Q: What does GGA-PBE give for a neutral Cu-on-In antisite in 2H-CuInO2 [P63/mmc] (32-atom cell)?
A: The mean radial displacement of the defect's first coordination shell (positive outward) is -0.057 Å and the max. displacement of host atoms is 0.077 Å.

Task: estimate the GGA-PBEsol result for a neutral Sb-on-As antisite ($\mathrm{Sb_{As}}$) in In$_{4}$Sb$_{3}$As [P-43m, cubic] (supercell of 32 atoms).
Answer: mean radial displacement of the defect's first coordination shell (positive outward) 0.143 Å and max. displacement of host atoms 0.143 Å

Task: estimate the GGA-PBE result for a neutral Si vacancy ($\mathrm{V_{Si}}$) (site 1 of 2) in GeSi$_{5}$N$_{8}$ [I-4, tetragonal] (supercell of 28 atoms).
Answer: mean radial displacement of the defect's first coordination shell (positive outward) 0.114 Å and max. displacement of host atoms 0.195 Å

Task: estimate the GGA-PBEsol result for a neutral Al vacancy (site 4 of 4) in Al4AsSb3 [Cm] (32-atom cell).
Answer: mean radial displacement of the defect's first coordination shell (positive outward) -0.380 Å and max. displacement of host atoms 0.417 Å

Task: estimate the GGA-PBEsol result for a neutral Ga vacancy ($\mathrm{V_{Ga}}$) (site 1 of 3) in AlGaN$_{2}$ [Cm, monoclinic] (supercell of 36 atoms).
Answer: mean radial displacement of the defect's first coordination shell (positive outward) 0.168 Å and max. displacement of host atoms 0.185 Å

Q: What does r2SCAN meta-GGA give for a neutral Pb-on-Si antisite (next to 3 Ge and 1 Pb) in SnPb2Si3Ge6 [P31m] (36-atom cell)?
A: The mean radial displacement of the defect's first coordination shell (positive outward) is 0.217 Å and the max. displacement of host atoms is 0.251 Å.

Task: estimate the GGA-PBE result for a neutral Cd-on-Zn antisite ($\mathrm{Cd_{Zn}}$) in Zn$_{2}$MgCdSe$_{4}$ [P-42m, tetragonal] (supercell of 32 atoms).
Answer: mean radial displacement of the defect's first coordination shell (positive outward) 0.160 Å and max. displacement of host atoms 0.160 Å

Q: What does r2SCAN meta-GGA give for a neutral As-on-Sn antisite ($\mathrm{As_{Sn}}$) in cadmium tin arsenide (CdSnAs$_{2}$) [R-3m, rhombohedral] (supercell of 28 atoms)?
A: The mean radial displacement of the defect's first coordination shell (positive outward) is -0.091 Å and the max. displacement of host atoms is 0.094 Å.

Task: estimate the DFT-LDA result for a neutral W vacancy ($\mathrm{V_{W}}$) (4-fold site) in sodium indium tungstate (NaInW$_{2}$O$_{8}$) [P2, monoclinic] (supercell of 24 atoms).
Answer: mean radial displacement of the defect's first coordination shell (positive outward) -0.215 Å and max. displacement of host atoms 1.187 Å

Q: What does GGA-PBEsol give for a neutral Mg-on-Cd antisite ($\mathrm{Mg_{Cd}}$) in CdMgTe$_{2}$ [R3m, rhombohedral] (supercell of 28 atoms)?
A: The mean radial displacement of the defect's first coordination shell (positive outward) is -0.022 Å and the max. displacement of host atoms is 0.024 Å.

Task: estimate the PBE+D3(BJ) result for a neutral Bi vacancy ($\mathrm{V_{Bi}}$) (site 6 of 6) in Bi$_{6}$Te$_{5}$Se [P3m1, trigonal] (supercell of 36 atoms).
Answer: mean radial displacement of the defect's first coordination shell (positive outward) -0.419 Å and max. displacement of host atoms 0.430 Å

Task: estimate the GGA-PBE result for a neutral Ga-on-In antisite ($\mathrm{Ga_{In}}$) (site 3 of 3) in Ga$_{2}$In$_{3}$As$_{5}$ [Cm, monoclinic] (supercell of 30 atoms).
Answer: mean radial displacement of the defect's first coordination shell (positive outward) -0.137 Å and max. displacement of host atoms 0.141 Å

Q: What does r2SCAN meta-GGA give for a neutral O vacancy ($\mathrm{V_{O}}$) (3-fold site) in Zr$_{2}$TiHfO$_{8}$ [I-42m, tetragonal] (supercell of 24 atoms)?
A: The mean radial displacement of the defect's first coordination shell (positive outward) is -0.013 Å and the max. displacement of host atoms is 0.209 Å.

Task: estimate the r2SCAN meta-GGA result for a neutral Mo-on-Al antisite in MoAlB MAB phase [Cmcm] (30-atom cell) (remark: doubtful: the result may have an error that comes from the set-up or the analysis).
Answer: mean radial displacement of the defect's first coordination shell (positive outward) 0.033 Å

Q: What does GGA-PBEsol give for a neutral Ge vacancy ($\mathrm{V_{Ge}}$) in beta-germanium(IV) nitride [P6$_{3}$/m, hexagonal] (supercell of 28 atoms)?
A: The mean radial displacement of the defect's first coordination shell (positive outward) is 0.008 Å and the max. displacement of host atoms is 0.260 Å.

Task: estimate the GGA-PBEsol result for a neutral As vacancy ($\mathrm{V_{As}}$) (site 4 of 4) in Ga$_{3}$In$_{2}$PAs$_{4}$ [Cm, monoclinic] (supercell of 30 atoms).
Answer: mean radial displacement of the defect's first coordination shell (positive outward) -0.228 Å and max. displacement of host atoms 0.648 Å